| Crystal | Space group | Method | Result |
|---|---|---|---|
| La2YHfP4 | P2/m | r²SCAN | bandwidth of hyperbolic dispersion 0.00 eV; average interband ε₂ between 800 and 2500 nm 2.2 |
| Hf4VBi2 | I4/mcm | r²SCAN | n(Hf 5d) per atom summed over filled states 3.0; hafnium 5d band centre (filled states only, Fermi level at zero) -1.63 eV; n(V 3d) per atom summed over filled states 3.9; vanadium 3d band centre (filled states only, Fermi level at zero) -1.32 eV; n(Bi 6s) per atom summed over filled states 1.7; bismuth 6s band centre (filled states only, Fermi level at zero) -10.98 eV |